RPA on r2SCAN's orbitals predicts that an additional lithium atom in the amorphous TiSi$_2$O$_6$ matrix (total charge +1, sample mean over the set of cells) (remark: not checked against measurements; a learned potential made the glass; from 1 of 2 cells) has a migration-barrier difference from r2SCAN for moving 10 Å out of the lowest-energy site of -0.09 eV.